Computed values

With PBEsol on rescaled r2SCAN geometries, we obtain for P in an interstitial position in orthorhombic TiSi (Pnma) (under 1 bar each of PH3 and H2, if no compound forms) (remark: not checked against measurements) a log10 of the solubility in P atoms per host atom (100 °C) of -33.9, a log10 of the solubility in P atoms per host atom (400 °C) of -18.6 and a log10 of the solubility in P atoms per host atom (800 °C) of -11.4.